Simulation summary

* monoclinic GeO2: r2SCAN+SOC VB spin splitting 0.00 meV, valence-band spin-splitting strength αv 0.00 eV Å, energy separation of the spin-split conduction bands 0.00 meV, conduction band spin splitting parameter αc 0.00 eV Å